The copper–zirconium complex (Cuᵢ–Zr(Si)) in alpha-quartz silicon(IV) oxide (space group P3₂21, #154) (charge 0, spin 1/2, about C1 symmetry, nucleus: Cu with 3 O at 2.13 to 2.44 Å and 1 Zr at 2.61 Å, part of the defect and with the most spin) was studied in r2SCAN on HSE06 geometries (remark: not checked against measurements; this charge is never the stable one), where its quadrupole coupling eQVzz/h of ⁶³Cu equals 13.2 MHz.
The silicon–copper complex (Si(Zn)–Cu(Zn)) in ZnO (zinc monoxide) (charge +2, spin 1/2, about C1 symmetry, nucleus: Cu with 3 O at 1.88 to 1.89 Å, part of the defect and with the most spin) was studied in hybrid DFT (HSE06) (remark: not checked against measurements), where its quadrupole coupling eQVzz/h of ⁶³Cu equals 81.2 MHz and its field-gradient asymmetry η equals 0.46.
Substitutional copper on the boron site in cubic BN (boron nitride) (space group F4̄3m, #216) (charge -1, spin 1/2, about Cs symmetry, nucleus: Cu with 4 N at 1.81 to 1.82 Å, part of the defect and with the most spin) was studied in r2SCAN on HSE06 geometries (remark: not checked against measurements), where its quadrupole coupling eQVzz/h of ⁶³Cu equals 52.2 MHz.